Calculated properties

Within PBE0-D3(BJ), gaseous ZnEt2(AsH3) is found to have a μ of 0.78 D, an energy of the highest occupied molecular orbital of -6.41 eV, a calculated HOMO/LUMO gap, ΔEH-L of 5.89 eV, a zero-point vibrational energy of 397.8 kJ mol⁻¹, a standard entropy S° at 298 K of 484 J/(mol K) and an ω of the strongest IR band (harmonic) of 3021 1/cm.
Within PBEsol ΔSCF on r²SCAN+rVV10 geometries, a C atom (in C4H9AlO; bonded to 3 H and Al) of the adsorbed product of the step O-AlMe(OiPr)* + H → O-AlMe(OCMe2)* + H2 (earlier: AlMe2(OiPr) monomer binds at O-H and loses Me as CH4) on (101)-oriented α-cristobalite SiO₂ with a single-silanol surface concentration of 4.9 × 10¹⁴ cm⁻² (adsorbed at a surface density of 0.61 × 10¹⁴ per cm²) (remark: not checked against measurements; the product may have lower forms) is found to have a C 1s core-level shift with respect to C bound to 3 H and Al in gaseous dimethylaluminum isopropoxide of -0.55 eV.
a free pair of neutral iron and molybdenum atoms (most stable electronic state found within the spin-unrestricted approach) was studied in scalar-relativistic r²SCAN, where its 2M_S at R = 1.6 Å equals 2.
Within r²SCAN molecular dynamics, one impact of a neutral 5 eV Cl atom on Cl-Si(100)(2×1) with one Si-Cl bond on each dimer atom (incident along the normal, aimed at a point 0.1 Å from the highest Si atom, on a line that passes 0.75 Å from Cl 1.9 Å above the top and 0.10 Å from Si at the top, slab at 0 K, depths below the host's highest atom, negative above it) (remark: one trajectory, not a mean) is found to have an instantaneous projectile kinetic energy (t = 88.4 fs) of 0.78 eV, an instantaneous projectile kinetic energy (t = 129.9 fs) of 0.17 eV, an instantaneous projectile kinetic energy (t = 171.9 fs) of 0.08 eV, an instantaneous projectile kinetic energy (t = 213.7 fs) of 0.65 eV, an instantaneous projectile kinetic energy (t = 285.3 fs) of 0.34 eV and an instantaneous projectile kinetic energy (t = 324.3 fs) of 0.74 eV.
the reaction SiBr* + H* → HBr* + Si* on Si-terminated C49-TiSi2(021) (axes a < c < b) was studied in r²SCAN+rVV10//rev-vdW-DF2 (remark: not checked against measurements), where its energy of reaction with all species adsorbed separately equals 1.68 eV.
Within ωB97M-V//r²SCAN+rVV10, the reaction Hf* + F* + HCOOH(g) → Hf(HCOO)* + HF(g) at a top Hf atom (originally bonded to 6 F) on HfF4(100) (1.52 nm² cell) (remark: not checked against measurements) is found to have a reaction energy ΔE for taking up the ligand of -0.56 eV.
Within HSE06 on r²SCAN geometries, an O atom (neighbours In at 2.09 Å (which has 5 O), In at 2.16 Å (4 O), In at 2.19 Å (5 O), In at 2.24 Å (6 O); 3.03 Å from the defect) at an O vacancy (charge +1; the missing O was bonded to 1 In and 2 Zn; nearest metals Zn at 1.8 Å, In at 2.1 Å, Zn at 2.5 Å, In at 3.5 Å and In at 3.5 Å) in amorphous indium-zinc oxide (2:1 In:Zn) (remark: a learned potential made the glass; this form is never the stable one in HSE06) is found to have an atomic s spin population ρs in the PAW sphere of 0.006 electrons and a p-electron spin moment of the atom within its PAW sphere of 0.084 electrons.
A C atom (bonded to N and 2 C) of intact adsorbed aniline on bare Ru(0001) (coverage 0.99 per nm²) was studied in PBEsol ΔSCF on r²SCAN+rVV10 geometries (remark: not checked against measurements), where its core-level C 1s binding-energy shift (relative to C bonded to N and 2 C in gaseous aniline, after adding the adsorbate-free surface's work function) equals -0.25 eV.
Within B3LYP-D4/C-PCM, the third intermediate in the aqueous cleavage of the Si-N bond of Si(NHSiH3)(NH2)2-NHSiH3 (a cluster model of silicon nitride) by HF2⁻ (3 further explicit waters, etchant at 1 mol/L, associative path; at this point: adduct) is found to have a r(Si–N_leaving) of 1.728 Å, a new Si–F bond length of 1.735 Å and a ∠(new ligand–central atom–leaving group) of 90 degrees.
Within r²SCAN with semicore states, a Zn atom (bonded to 4 O at 1.92 to 1.97 Å) in amorphous indium-zinc oxide (5:1 In:Zn) (quenched sample no. 2, free of defects) (remark: such values missed their lab check; a learned potential made the glass) is found to have an electric quadrupole interaction constant C_Q(⁶⁷Zn) of -17.0 MHz.
Within r²SCAN, polar orthorhombic (Pca21) ZrO₂ with Ge on 6.25% of the cation sites (ε_biax = -2%, (111) film, one Zr₃₀Ge₂O₆₄ SQS, monodomain, axes: 1 long, 3 along P (P = 0 in fluorite)) (remark: not checked against measurements) is found to have a stiffness matrix element C11 of 332 GPa, a stiffness matrix element C22 of 381 GPa, a stiffness matrix element C33 of 388 GPa, a stiffness matrix element C23 of 134 GPa, a stiffness matrix element C13 of 112 GPa and a stiffness matrix element C12 of 139 GPa.
hcp Ca (P63/mmc) was studied in r²SCAN (remark: not checked against measurements), where its electron-phonon coupling strength λ equals 0.143, its λtr along the a axis equals 0.123, its λtr along the c axis equals 0.131 and its ω_log equals 10.5 meV.
An O atom (of a hydroxyl; neighbours Zn at 2.10 Å (which has 4 O), In at 2.21 Å (5 O), In at 2.28 Å (5 O); H at 1.007 Å; 1.01 Å from the defect) at interstitial H (charge +1; as a hydroxyl; nearest metals Ga at 2.5 Å, Zn at 2.6 Å, In at 2.7 Å, Zn at 2.8 Å and In at 3.0 Å) in amorphous In-Ga-Zn-O (In:Ga:Zn = 2:1:1) was studied in LAK ΔSCF on r²SCAN geometries (remark: a learned potential made the glass; includes a lasting rearrangement of the glass; without the cell's charged background, about 0.2 eV higher per unit of positive charge), where its O 1s chemical shift in binding energy, referenced to the average of all O sites in the defect-free film equals 1.24 eV.
Ta((CH3)3CN)(NH3) adsorbed on N-terminated ε-TaN(10-11) was studied in rev-vdW-DF2, where its net adsorbate charge (Bader partitioning of the electron density) equals 0.46 e, its ΔWF on adsorption, 1.12 nm² per adsorbate equals -1.49 eV and its upper end of the adsorbate's harmonic vibrational spectrum equals 3440 1/cm.
Within PBE0-D3(BJ)/SMD//B3LYP-D4, the aqueous cleavage of the Si-O bond of Si(OSiH3)2(CH3)-OSiH3 (a cluster model of a low-k organosilicate) by water (helped by H2PO4⁻) (3 further explicit waters, etchant at 1 mol/L, associative path) (remark: this method missed its lab check; the change with temperature is unreliable) is found to have a base-10 logarithm of the per-bond Eyring rate in s⁻¹ at 80 °C and an etchant concentration of 1 mol L⁻¹ of -1.3 and a base-10 logarithm of the per-bond Eyring rate in s⁻¹ at 160 °C and an etchant concentration of 1 mol L⁻¹ of -0.5.
Within RPBE on rescaled rev-vdW-DF2 geometries, one I atom filling a single Si vacancy 0.6 Å beneath the Co/Si-terminated (100) facet of CoSi (I moves off-site on relaxation) (remark: the same calculation in rev-vdW-DF2 missed its lab check on pure metals; the clean slab may be magnetic) is found to have a formation energy of substitutional I on the Si site relative to HI(g) − 1/2 H₂(g) and Si(s) of 0.95 eV.
Within B2GP-PLYP-D3(BJ)//ωB97X-D3(BJ), the gas-phase reaction e + RuCl₂Br₂ → RuCl₂Br + Br⁺ + 2e (remark: not checked against measurements) is found to have a thermodynamic energy threshold E_thr at 0 K of 13.93 eV.
Within r²SCAN+rVV10//rev-vdW-DF2, SiCH₃ on Ni/Si-terminated NiSi(111) (remark: the same calculation in rev-vdW-DF2 missed its lab check) is found to have an E_form (ref. CH₄(g), SiH₄(g), H₂(g)) of -1.04 eV.
Within HSE06, the point defect Y(Si) in α-Si₃N₄ (Wyckoff 6c, CN = 4 (N), d_avg = 1.74 Å) (remark: a charge may not be stable; the carriers may be the host's own; the host's gap may be too narrow; not checked against measurements) is found to have a trap level Et − Ev (2+/1+) of 0.30 eV, a trap depth Ec − Et (2+/1+) of 5.83 eV, a trap level Et − Ev (1+/0) of 0.36 eV and a trap depth Ec − Et (1+/0) of 5.77 eV.
The reaction HF(g) → HF(surface, split or whole) on initially bare bixbyite In₂O₃(111) surface at an adsorbed HF coverage of 1.7 nm⁻² (surface unit cell of 1.78 nm²) was studied in rev-vdW-DF2//r²SCAN+rVV10 (remark: not checked against measurements), where its mean reaction energy between zero coverage and this coverage equals -1.75 eV and its mean differential reaction energy over the coverage step from 0.6 per nm² to this coverage equals -1.70 eV.
The intrinsic stacking fault on (111) in AlAs (F-43m) (under 3% tensile strain along the plane's normal, counting the work against that constant stress) was studied in LDA on r²SCAN geometries, where its fault-induced potential step ΔV (electron potential energy), crossing towards the cation face equals 0.033 eV.
gaseous ZnMe(OAc) was studied in PBE0-D3(BJ), where its μ equals 0.74 D, its energy of the highest occupied molecular orbital equals -7.98 eV, its calculated HOMO/LUMO gap, ΔEH-L equals 7.54 eV, its zero-point vibrational energy equals 227.3 kJ mol⁻¹, its standard entropy S° at 298 K equals 392 J/(mol K) and its ω of the strongest IR band (harmonic) equals 1592 1/cm.
Within HSE06, interstitial copper diffusion in α-quartz GeO₂ (path: the lowest for long-range travel along one line, charge +1) (remark: not checked against measurements) is found to have a lowest principal component of the activation elastic dipole tensor, transition state minus the orientation average of the ground state (positive if the crystal expands) of -1.2 eV, a ΔP2 (ΔP1 ≤ ΔP2 ≤ ΔP3), principal values of the saddle-point elastic dipole minus the orientation-averaged ground-state dipole, positive = expansive of 0.0 eV and a largest principal value of the saddle-point elastic dipole tensor relative to the orientationally averaged ground-state dipole tensor (positive for lattice expansion) of 1.6 eV.
Slip along [001] on the (110) plane of cubic CuBe (Pm3̄m, No. 221) was studied in r²SCAN, where its magnitude of the slip vector equals 2.673 Å.